## Ga₂Na₂S₃ (C2/m, no. 12)
r2SCAN+rVV10 results
magnetic moment: 0.00 μB per atom

## L12 LuPt₃ (Pm3̄m, no. 221)
DFT-r2SCAN results
magnetic moment: 0.00 μB per atom

## niobium monoxide (Pm3̄m, no. 221)
r2SCAN+rVV10 results
magnetic moment: 0.00 μB per atom

## CuIn₂PSe₂ (I4̄m2, no. 119)
r2SCAN+rVV10 results
magnetic moment: 0.00 μB per atom

## In₂La₅ (Ibam, no. 72)
DFT-r2SCAN results
remark: the magnetic order is undecided
magnetic moment: 0.00 μB per atom

## AsC₁₅Mg₃₂ (Im3̄m, no. 229)
r2SCANh results
magnetic moment: 0.00 μB per atom

## AlSiTe (R3̄m, no. 166)
optB86b-vdW results
magnetic moment: 0.00 μB per atom

## Mn₄P₂Sc (P4₂/mnm, no. 136)
DFT-r2SCAN results
magnetic moment: 0.00 μB per atom

## Cu₂NiO₅Si (C2/m, no. 12)
r2SCAN+U results
magnetic moment: 0.00 μB per atom

## olivine-type sodium tetrachlorozincate
r2SCAN+rVV10 results
magnetic moment: 0.00 μB per atom

## niobium trisulfide-I
r2SCAN+rVV10 results
magnetic moment: 0.00 μB per atom

## B2 CaPd
DFT-r2SCAN results
magnetic moment: 0.00 μB per atom

## strontium cobalt vanadate (I4₁cd, no. 110)
r2SCAN+U results
magnetic moment: 0.00 μB per atom

## GaGe₂LiSe₆ (Cc, no. 9)
DFT-r2SCAN results
magnetic moment: 0.00 μB per atom

## alpha-titanium monoxide (C2/m, no. 12)
DFT-r2SCAN results
remark: the magnetic order is undecided
magnetic moment: 0.00 μB per atom

## BeCu₂SnTe₄ (Pc, no. 7)
r2SCAN+rVV10 results
magnetic moment: 0.00 μB per atom

## Pd₃Se₄ (R3̄m, no. 166)
vdW-DF-cx results
magnetic moment: 0.00 μB per atom

## TiFeCoAl (F-43m)
DFT-r2SCAN results
magnetic moment: 0.00 μB per atom

## AsLaO₃ (P2₁/m, no. 11)
r2SCAN+rVV10 results
magnetic moment: 0.00 μB per atom

## MoSeTe (P3̄m1, no. 164)
r2SCAN+rVV10 results
magnetic moment: 0.00 μB per atom

## Li3Mn2(P2O7)2 (P1)
r2SCAN+U results
magnetic moment: 0.39 μB per atom

## Cd16ZnBe7O24 (Pm)
r2SCANh results
magnetic moment: 0.00 μB per atom

## Ca₁₆Ge₁₅N₃₂Si (I4̄, no. 82)
r2SCANh results
magnetic moment: 0.00 μB per atom

## HLa₂OPb (I4̄m2, no. 119)
r2SCAN+rVV10 results
magnetic moment: 0.00 μB per atom

## Co₄Fe₇Ga (P4/mmm, no. 123)
DFT-r2SCAN results
magnetic moment: 2.12 μB per atom

## O₆Pb₃Te (C2/m, no. 12)
vdW-DF-cx results
magnetic moment: 0.00 μB per atom

## Ge₃O₁₃Pr₅ (P6₃/m, no. 176)
DFT-HSE06 results
remark: 4f moments left out
magnetic moment: 0.00 μB per atom

## CdI2-type hafnium ditelluride
rev-vdW-DF2 results
magnetic moment: 0.00 μB per atom

## CoAl2O4 (Fd-3m)
DFT-r2SCAN results
magnetic moment: 0.00 μB per atom

## CaGePt (Pnma, no. 62)
DFT-r2SCAN results
magnetic moment: 0.00 μB per atom

## La₂Mg₂Sb₃ (R3̄m, no. 166)
r2SCAN+rVV10 results
magnetic moment: 0.00 μB per atom

## Y₂CH₂ (P3̄m1, no. 164)
r2SCAN+rVV10 results
magnetic moment: 0.00 μB per atom